DFT results

[TASK] N-decorated O vacancy near the interface of amorphous HfO₂ on amorphous InGa₃Zn₂O₈, 1.4 angstroms inside the InGa₃Zn₂O₈ (amorphous) from interface 1 (remark: one site in one model; a metastable level in HSE06; the glass itself may hold the carrier; includes a wider rearrangement of the stack; an unsure charge correction; the same calculation in HSE06 missed its lab check): thermodynamic transition level ε(+2/+1) relative to the valence band maximum of amorphous InGa₃Zn₂O₈ = 0.94 eV